Calculated properties

wurtzite aluminum nitride, Fe_i center, neutral, 2 unpaired electrons; r2SCAN + T-matrix (remark: not checked against measurements; leaves out scattering by the defect's spin or reorientation); lowest resonance frequency in phonon scattering from the phase shifts, including broad resonances 4.0 THz
ZnInGaO4 [R3m], Ba on In's site, ordered model, charge -1; HSE06 (partly with r2SCAN force constants) + T-matrix (remark: not checked against measurements; the defect's scattering is probably a little low; a charged defect's resonance can depend on the cell's size; the real, disordered material conducts heat much less well); lowest resonance frequency in phonon scattering from the phase shifts, including broad resonances 1.3 THz